DFT results

gaseous MoF5(SMe)⁺, doublet, cation of: pentafluoro(methanethiolato)molybdenum by ωB97X-D3(BJ) → max. bond angle F-Mo-S 179 °